First-principles data

Calculations on RuSb [Pnma] (r2SCAN structure, axes b < a < c) with r2SCAN + Boltzmann transport with a constant mean free path (remark: not checked against measurements) yield a transverse orbital magnetoresistance Δρ/ρ (averaged over three axes, with field times mean free path at 100 T nm) of 1.3 %, a transverse orbital magnetoresistance Δρ/ρ (averaged over three axes, with field times mean free path at 1000 T nm) of 32 %, a longitudinal orbital magnetoresistance Δρ/ρ (averaged over three axes, with field times mean free path at 100 T nm) of 0.58 % and a longitudinal orbital magnetoresistance Δρ/ρ (averaged over three axes, with field times mean free path at 1000 T nm) of 15 %. With r2SCAN, we obtain for an O atom (neighbours Ga at 1.93 Å (which has 4 O), Zn at 1.97 Å (4 O), Ga at 2.01 Å (5 O), Zn at 2.19 Å (5 O)) in a-InGaZnO (In:Ga:Zn = 2:1:3) (defect-free, quenched sample 2) (remark: not checked against measurements; a learned potential made the glass) an initial-state O 1s binding-energy shift (relative to its element's mean in the defect-free film) of 0.44 eV. With r2SCAN+rVV10//rev-vdW-DF2, we obtain for adsorbed SiCH₃ on Co/Si-terminated CoSi(100) (remark: the same calculation in rev-vdW-DF2 missed its lab check; the slab's lower magnetic state isn't used) a formation energy (against CH4(g), SiH4(g) and H2(g)) of -0.42 eV. With ωB97M-V//ωB97X-D3(BJ), we obtain for dissociative electron capture by gaseous MgF(OH) to give Mg(OH) + F⁻ (remark: not checked against measurements) a thermochemical threshold energy at 0 K of 2.73 eV. Calculations on Al-Ti divacancy in Al3Ti [I4/mmm] (D022 structure) with RPBE + transition-state theory with r2SCAN vibrations (remark: the same calculation in r2SCAN missed its lab check on diffusion in compounds; a lower path may exist) yield a log10 of the defect's own diffusion coefficient in cm²/s at 300 °C (along c) of -18.9. With scalar-relativistic r2SCAN, we obtain for an isolated pair of neutral Kr and Tc atoms (lowest electronic state found, classical scattering by the repulsive part of the potential, by centre-of-mass energy) (remark: not checked against measurements) a momentum-transfer cross section (at 100 eV) of 4.78 Å², a momentum-transfer cross section (at 300 eV) of 3.02 Å², a momentum-transfer cross section (at 1000 eV) of 1.63 Å² and a momentum-transfer cross section (at 3000 eV) of 0.849 Å². Calculations on the scission of the Si-N bond of Si(NH₂)F₂-N(SiH₃)₂ (a Si3N4 model cluster) by OH⁻ in aqueous solution (3 further explicit waters, etchant at 1 mol/L, associative path) with r2SCAN-D4/SMD//B3LYP-D4 (remark: this method missed its lab check) yield a Gibbs energy of the reactant complex relative to the separated reactants (25 °C) of 26.9 kJ/mol, a Gibbs energy of the first transition state relative to the separated reactants (Si-O forms and H transfer, 25 °C) of 43.2 kJ/mol, a Gibbs energy of the first intermediate relative to the separated reactants (adduct, 25 °C) of -50.8 kJ/mol, a Gibbs energy of the second transition state relative to the separated reactants (2 H transfers, 25 °C) of -22.1 kJ/mol, a Gibbs energy of the second intermediate relative to the separated reactants (adduct, 25 °C) of -21.6 kJ/mol and a Gibbs energy of the third transition state relative to the separated reactants (Si-O forms and H transfer, 25 °C) of 5.8 kJ/mol. With r2SCAN, we obtain for an O atom (bonded to 1 In and 2 Ga; 1.86 Å from the defect) at interstitial H (charge +1; as a hydroxyl; nearest metals Ga at 2.4 Å, Ga at 2.6 Å, In at 2.7 Å, In at 2.8 Å and In at 2.8 Å) in am-InGaZnO₄ (remark: not checked against measurements; a learned potential made the glass; without the cell's charged background, about 0.2 eV higher per unit of positive charge; with the core hole its sign may differ) an initial-state O 1s binding-energy shift (relative to its element's mean in the defect-free film) of 0.36 eV and an initial-state O 1s binding-energy shift (relative to the same atom without the defect) of 0.33 eV. Calculations on the etch reaction MgCl2(s) + pyridine(g) → MgCl2(py)(g) (py = pyridine) of MgCl₂ in its bulk form [R-3m] with r2SCAN+rVV10 yield an overall reaction energy per atom removed of 1.18 eV. Calculations on the gas-phase dissociative ionization e⁻ + TaCpCl4 → TaCl4⁺ + Cp + 2 e⁻ with ωB97M-V//ωB97X-D3(BJ) (remark: not checked against measurements) yield a thermochemical threshold energy at 0 K of 10.13 eV. With rev-vdW-DF2, we obtain for cyclo[C(CCH)CCHCHCHCH] adsorbed on Mo(110) precovered with 10.7 O per nm² (1.12 nm² cell) (remark: this method missed its lab check on clean surfaces; the layer rearranges into a higher form than its reference, and a lower one may exist; the layer has a lower arrangement that the search missed) a formation energy (against CH4(g) and H2(g)) of 8.07 eV and a change in adsorption energy from the clean surface (positive if weaker) of 1.84 eV. Calculations on the reaction N-H* + Ru(EtCp)2 → N-Ru(EtCp)* + EtCpH (Ru(EtCp)2 = bis(ethylcyclopentadienyl)ruthenium) at a full inhibitor layer of methanesulfonic acid (bound by MeSO3H + NH2* → CH3SO3* + NH3; 3.4 per nm²), less one molecule per cell, on non-crystalline Si₃N₄ with 4.3 surface NH₂ and 4.3 surface NH per square nanometer (1.16 nm² cell) with rev-vdW-DF2//r2SCAN+rVV10 (remark: not checked against measurements; its edge-sharing tetrahedra may be unusually reactive; one patch of a glass that a learned potential made; the slab has a lower form) yield a reaction energy (from the separated reactants to the adsorbed products) of 1.25 eV.